First-principles data

orthorhombic Cd4SSe2Te [Amm2, orthorhombic], P substituting for S, 1-in-4 replacement | DFT (r2SCAN) | theoretical widest gap near the Fermi level 0.823 eV | theoretical gap between filled and empty levels 0.000 eV